We ran PBE on Ba2S3(110) surface in I4_1md (4.3 Å thick) and found that its surface energy is 0.29 J/m2.
We ran PBEsol on LiAg3Pd2H4 in Amm2 (remark: doubtful: it includes the strain energy of another functional's geometry) and found that its formation energy is -0.07 eV/atom.
When the neutral Sb vacancy in InAlSbBi in R3m (28 atoms per supercell, pure elements as reference) is calculated with PBE (remark: doubtful), the formation energy is 2.15 eV.
We ran PET-OMat-S (machine-learned potential) on W2CoNi in Pmmm and found that its formation energy is 0.06 eV/atom.
When FeNiI4 in P2_1/m is calculated with r²SCAN (remark: doubtful: the run may have ended in a false, metastable or unconverged electronic or spin state), the largest spin moment on one atom is 3.528 μB.
We ran PBE on SnO2(100) surface in P4_2/nmc (10.8 Å thick) and found that its mean distance to the nearest neighbour is 2.078 Å, its distance between the film's outermost nuclei is 9.362 Å and its shortest distance between two atoms is 2.050 Å.
When a sheet of BiInSe2Te in R3m (3 layers) is calculated with PBEsol (remark: doubtful), the electron affinity is 4.90 eV.
When NiGa2S4 in P-3m1 is calculated with LDA (VWN)+U (remark: not the ground state), the largest spin moment on one atom is 1.480 μB.
When Pb substituting for In in InGaSbAs in R3m (1 of 7 replaced) is calculated with SCAN (remark: doubtful: it includes the strain energy of another functional's geometry), the substitution energy is 1.03 eV.
We ran PBEsol on ordered In0.6Al0.4As in Cm and found that its theoretical widest gap near the Fermi level is 0.407 eV and its theoretical gap between filled and empty levels is 0.407 eV.
When neutral interstitial Cd in zinc blende CdSe in F-43m (supercell of 32 atoms, under selenium-rich conditions) is calculated with PET-OMAD-S+D3(BJ) (machine-learned potential), the formation energy is 3.02 eV.
When the (100) surface of AgCuSn in I4/mmm (4.1 Å film) is calculated with PBEsol, the surface energy is 0.92 J/m2.
We ran r²SCAN on TiSi3O8 in Immm and found that its density is 4.252 g/cm³, its mean distance to the nearest neighbour is 1.784 Å, its lattice constant a is 5.516 Å, its lattice constant b is 6.011 Å, its lattice constant c is 6.128 Å and its mean distance from Ti to its 6 nearest neighbours is 1.917 Å.
When MgSc2Ga2 in P4/mbm is calculated with PBEsol, the density of states within about 0.4 eV of the Fermi level is 0.703 states/eV per atom.
When CoNi2Si6(110) surface in Immm (12.3 Å thick) is calculated with PBEsol, the work function is 4.94 eV.
When ordered Mg0.8Zn0.2O(010) surface in Immm (4.2 Å thick) is calculated with LDA, the ionization potential is 5.22 eV.
We ran rev-vdW-DF2 on Br substituting for Te (site 1 of 2) in epsilon-GaTe (1 of 16 replaced) and found that its theoretical gap between filled and empty levels is 0.000 eV.
We ran PBE on the (001) surface of TiO2-II in Pbcn (7.4 Å film) and found that its electron affinity is 4.51 eV. In the lab, TiO2 (rutile, P42/mnm) shows an electron affinity of 3.9 eV (approximate).
We ran PET-OMat-S (machine-learned potential) on CoNi2Al3(010) surface in Cmmm (12.3 Å thick) and found that its surface energy is 1.55 J/m2.
When Pd substituting for Cu in CoCu in P6_3/mmc (1 of 18 replaced) is calculated with PET-OMat-S (machine-learned potential), the substitution energy is -0.14 eV.
When CsBiRe2O8 in P-3m1 is calculated with PBEsol, the volume is 21.8 Å³/atom.
When P substituting for As in a sheet of WAsBr (at an equibiaxial in-plane strain of +2%, 1 of every 12 replaced) is calculated with vdW-DF-cx (remark: doubtful: it includes the strain energy of another functional's geometry), the substitution energy is -0.24 eV.
When the neutral Co vacancy (next to 8 Co and 4 Nb) in ordered Ta0.5Nb0.5Co3 in P4/mmm (32 atoms per supercell, pure elements as reference) is calculated with PBE, the formation energy is 2.04 eV.
We ran bond-order (force field) on hexagonal CdTe(10-10) surface (16.2 Å thick) and found that its surface energy is 0.49 J/m2.